Those unreacted Ge-H bonds that were held in place (14 per cell) around the step SiH2* → Si* + H2(g) (bridging the two atoms of one dimer (Ge and Ge)) on Si(001)-(2×1) with its outermost layer of Ge, otherwise H-terminated (simulation cell of 2.4 nm²) was studied in finite-field PBEsol (remark: not checked against measurements; the product may have lower forms; each bond is taken as a local mode), where its summed infrared intensity of their stretches (after the step, field normal to the surface) equals 229 km/mol.
Within finite-field PBEsol, those unreacted O-H bonds that were held in place (4 per cell) around the step O-H* + Mo(NMe2)4 → O-Mo(NMe2)3* + HNMe2 on α-cristobalite SiO2(101) with 4.9 single silanols per nm² (1.6 nm² cell) (remark: not checked against measurements; each bond is taken as a local mode) is found to have a summed infrared intensity of their stretches (before the step, field normal to the surface) of 24 km/mol.
Within finite-field PBEsol, those unreacted O-H bonds that were held in place (4 per cell) around the step O-H* + ZnEt2 → O-ZnEt* + C2H6 on hydroxyl-terminated monoclinic HfO2(-111) with 2.3 terminal and 2.3 bridged OH per nm² (simulation cell of 1.3 nm²) (remark: not checked against measurements; each bond is taken as a local mode) is found to have a summed infrared intensity of their stretches (before the step, field normal to the surface) of 104 km/mol.
Within finite-field PBEsol, those unreacted Ge-H bonds that were held in place (6 per cell) around the step Ge-H* + HfCl4 → Ge-HfCl3* + HCl on H-terminated Ge(100)-(2×1) (one H per dimer atom) (simulation cell of 1.3 nm²) (remark: not checked against measurements; each bond is taken as a local mode) is found to have a summed infrared intensity of their stretches (before the step, field normal to the surface) of 151 km/mol.